First-principles data

Task: estimate the r2SCAN+rVV10 result for CuZn(OH)4 in P21.
Answer: formation enthalpy -1.10 eV/atom

Task: estimate the r2SCAN meta-GGA result for Ba3Tc2O7 in I4/mmm, tetragonal.
Answer: formation enthalpy -2.51 eV/atom

Task: estimate the DFT (PBE) result for LaMgZn in P-62m, hexagonal.
Answer: formation enthalpy -0.27 eV/atom

Q: What does r2SCAN+rVV10 give for SrLaTcN4 in P21, monoclinic?
A: The formation enthalpy is -1.01 eV/atom.